{"compound": "orthorhombic KLiCu2Cl4", "space_group": "I222", "system": "(001) surface plane, 8.0 Å thin film", "method": "hybrid DFT (HSE06)", "computed smallest direct gap [eV]": 4.061}
{"compound": "GaAl2As2Sb", "space_group": "Imm2", "system": "(010) surface, 12.4 Å film", "method": "DFT (LDA)", "computed smallest direct gap [eV]": 1.071}
{"compound": "tetragonal NaAlH4", "system": "(101) surface plane, 9.0 Å thin film", "method": "GW (G0W0@PBEsol)", "remark": "doubtful", "computed smallest direct gap [eV]": 7.302}
{"compound": "BaAl2Te4", "space_group": "P4/nbm", "system": "(100) surface, 4.2 Å film", "method": "GW (G0W0@PBEsol)", "computed smallest direct gap [eV]": 4.236}